| compound | space group | system | method | remark | result | experiment |
|---|---|---|---|---|---|---|
| Ni | Fm-3m | - | WC | - | DOS within ~0.2 eV of EF 1.628 states/eV per atom; average Fermi velocity 2.942 10⁵ m/s; spin polarisation in the vicinity of the Fermi level -79.38 %; Voigt–Reuss–Hill shear modulus 94.06 GPa; modulus of elasticity (Hill average) 245.9 GPa; single-crystal elastic constant C11 284.6 GPa | shear modulus 76 GPa (fcc), Young's modulus 210 GPa (298 K), C11 246.5 GPa (cubic, single crystal, 298 K) |
| NbTaCSi | R3m | pressurized to 10 GPa | LAK | - | DOS within ~0.2 eV of EF 0.605 states/eV per atom; average Fermi velocity 5.313 10⁵ m/s | - |
| BaCaNb2O6 | P4/mmm | -3% biaxial strain in the (001) plane | WC | - | DOS within ~0.2 eV of EF 0.236 states/eV per atom | - |
| CaRuO3 | Pm-3m | on the lattice of CaSnO3 | RPBE | - | DOS within ~0.2 eV of EF 0.324 states/eV per atom; spin polarisation in the vicinity of the Fermi level -37.43 %; largest single-site spin moment (m_max) 1.659 μ_B | - |
| Ti2CN | P4/mmm | - | AM05 | - | DOS within ~0.2 eV of EF 0.303 states/eV per atom; average Fermi velocity 6.190 10⁵ m/s | - |
| Ni-Fe compound NiFe | R-3m | ε_[0001] = +1%, uniaxial | PW91 | - | DOS within ~0.2 eV of EF 0.901 states/eV per atom; average Fermi velocity 3.553 10⁵ m/s; spin polarisation in the vicinity of the Fermi level -44.43 %; largest single-site spin moment (m_max) 2.406 μ_B | unstrained Fe0.5Ni0.5 (alloy, Fm-3m): ordered moment 2.6 μB (for Fe, neutron diffraction and magnetometry) |
| CuAl2-type Ta2Ni | I4/mcm | - | WC | - | DOS within ~0.2 eV of EF 0.994 states/eV per atom | - |
| Sb2S2Te | I4/mmm | - | PBE+D3(BJ) | doubtful | DOS within ~0.2 eV of EF 0.127 states/eV per atom | - |
| CuAlAsI | - | sheet | PBE+D3(BJ) | - | DOS within ~0.2 eV of EF 0.633 states/eV per atom | - |
| CuPt-ordered InAs0.5Sb0.5 | R3m | - | r2SCAN meta-GGA | doubtful | DOS within ~0.2 eV of EF 0.016 states/eV per atom | - |
| Pd-Ag compound PdAg | Pm | - | DFT (PBEsol) | - | DOS within ~0.2 eV of EF 0.540 states/eV per atom | - |
| TiMoVN3 | Imm2 | at 3 GPa | r2SCAN meta-GGA | - | DOS within ~0.2 eV of EF 0.604 states/eV per atom | - |